Formula  Space group  System  Functional  Remark  ΔE_H* (RPA) [eV]
ZrRhCu$_{2}$  I4/mmm, no. 139  (112) surface plane  RPA, on RPBE's structures  -  -0.60
CuGeAsTe  R3m, no. 160  (11$\bar{2}$0) surface plane, sites: 1  RPA, on RPBE's structures  relaxed again to a volume 9% larger than its try's  -0.26